Simulation summary

Compound & Space group & Case & Functional & Remark & Result & expt. \\
\hline
Sr-Ga-Sn compound Sr4GaSn3 & Amm2, #38 & - & r2SCAN, with independent particles & - & optical constant k of the film at 193 nm 1.66; optical constant n of the film at a wavelength of 193 nm 1.09 & - \\
calcium bismuth oxide Ca3Bi2O & Cmcm, #63 & element: Bi & r2SCAN+rVV10 with spin-orbit coupling & - & principal component of the electric field gradient at the bismuth nucleus 76.09 10²¹ V/m²; EFG asymmetry parameter η at Bi 0.09; quadrupolar coupling constant C_Q of ²⁰⁹Bi 776.4 MHz; highest Bi-209 NQR transition frequency 129.3 MHz & - \\
Mo-Pt compound MoPt4 & Immm, #71 & - & r2SCAN & - & net magnetic moment μ 0.0 μB/atom & - \\
LiPN2 & I-42d & - & full matrix elements in PBEsol, on HSE06's bands & - & full-matrix-element hole mobility 52 cm2/V·s & - \\
Mn-Ga-Al compound MnGaAl & Amm2, #38 & - & r2SCAN & - & net magnetic moment μ 0.0 μB/atom & - \\
BaAsF & Cmcm, #63 & - & HSE06 & - & calculated bandgap energy 0.0 eV & - \\
Nb2InC MAX phase & P63/mmc & - & r2SCAN & - & volume per atom 16 Å³/atom & - \\
YSb3Te6 & R3m, #160 & - & r2SCAN+D4 & - & calculated density 6.07 g/cc; energy above the convex hull of competing phases 20 meV per atom & - \\
potassium sodium molybdenum fluoride K2NaMoF6 & Fm-3m, #225 & (210) surface plane & r2SCAN+U & - & specific surface energy 0.5 J/m2 & - \\
wurtzite LiI & - & - & r2SCAN+rVV10 & - & bulk modulus K 17 GPa & LiI (rocksalt, Fm-3m): bulk modulus = 17.27 GPa (298 K, isothermal, from compiled elastic constants) \\
thorium nickel boride ThNi2B2 & I4/mmm, #139 & - & r2SCAN & - & volume per atom 13 Å³/atom & - \\
Pd-Cu-In compound Pd5CuIn2 & P4/mmm, #123 & - & revTPSS & - & net magnetic moment μ 0.0 μB/atom & - \\
terbium iron boride TbFeB & P4/nmm, #129 & - & r2SCAN & - & average interband ε_2 from 800 to 2500 nm 31.0; volume-normalized absorption cross-section of a small spherical particle in water, averaged over λ = 700–1350 nm 6.3 μm² per μm³; volume-normalized absorption cross-section of a small spherical particle in water, averaged over λ = 400–700 nm 18.1 μm² per μm³ & - \\
Li2HgSiO4 & I-42m, #121 & - & r2SCAN & - & static k value 12 & - \\
tungsten iron boride W2FeB2 & Immm, #71 & (112) surface plane & r2SCAN & - & specific surface energy 3.1 J/m2 & - \\
dysprosium gallium sulfide Dy3GaS6 & Cmc2_1, #36 & - & r2SCAN+rVV10 & 4f moments left out & net magnetic moment μ 0.0 μB/atom & - \\
thorium aluminum carbide ThAl4C4 & I4/m, #87 & - & r2SCAN & - & calculated density 5.72 g/cc; energy above the convex hull of competing phases -28 meV per atom; cohesive energy of the solid 5.97 eV/atom & - \\
Er-Al compound Er5Al & C2/m, #12 & - & Meep, on r2SCAN+rVV10 & - & WGP ER (λ = 365 nm) 25.5 dB; wire grid polarizer transmission (365 nm) 67 % & - \\
Y2InSn3 & Cmmm & - & r2SCAN & - & calculated bandgap energy 0.0 eV & - \\
magnesium zinc oxide MgZnO2 & P3m1, #156 & - & an independent-particle absorption spectrum (r2SCAN, shifted to HSE06's gap) & - & calculated absorption onset relative to the band gap 0.02 eV; refractive-index anisotropy at 589 nm 0.002; refractive index at 589 nm 1.81 & - \\
gamma2′-AuCd & - & - & r2SCAN & - & calculated bandgap energy 0.0 eV & - \\
zirconium iron germanide Zr2FeGe2 & C2/m, #12 & - & r2SCAN & - & average interband ε_2 from 800 to 2500 nm 32.2; volume-normalized absorption cross-section of a small spherical particle in water, averaged over λ = 700–1350 nm 5.1 μm² per μm³; volume-normalized absorption cross-section of a small spherical particle in water, averaged over λ = 400–700 nm 13.8 μm² per μm³ & - \\
CuGeAsSe & Pmn2_1, #31 & - & HSE06 & - & calculated minimum vertical gap between the valence and conduction bands 0.35 eV; calculated density 5.48 g/cc; energy above the convex hull of competing phases -23 meV per atom & - \\
BiGaTe & Pnma & - & HSE06 & - & calculated minimum vertical gap between the valence and conduction bands 1.04 eV & - \\
thallium manganese sulfide TlMn2S4 & P2/m, #10 & - & r2SCAN+U & - & largest atom-resolved magnetic moment 3.81 μB; magnetic polarization J 0.50 T; absolute DOS spin polarization at E_F 100 %; energy change from FM to the most stable non-FM ordering 33 meV per magnetic atom & - \\
A15 V3Sb (100) surface & - & - & r2SCAN & - & electron work function 3.9 eV & - \\
La3Zn4Ge4 & Immm & - & r2SCAN & - & phonon-limited resistivity along the most conductive direction at 300 K 67.99 micro-ohm cm & - \\
aluminum molybdenum oxide Al2MoO6 & P4_2/mnm, #136 & - & r2SCAN+U & - & net magnetic moment μ 0.0 μB/atom & - \\
Ba2Cr2Ti4O13 & C2/m & - & r2SCAN+U with independent particles and r2SCAN+U's gap, at long wavelengths & - & zero-frequency birefringence at the independent-particle level 0.140; static refractive index in the independent-particle approximation 2.25 & - \\
alpha-CuVO3 (01-12) surface & - & - & r2SCAN & - & specific surface energy 0.5 J/m2 & - \\
half-Heusler TiNiSb (110) surface & - & - & r2SCAN & - & electron work function 4.3 eV & - \\
Y2O2(O2) & C2/m, #12 & - & r2SCAN & - & LTC in the direction of easiest heat flow at 600 K from the phonon Boltzmann equation at the r2SCAN level 8.55 W/(m K) & - \\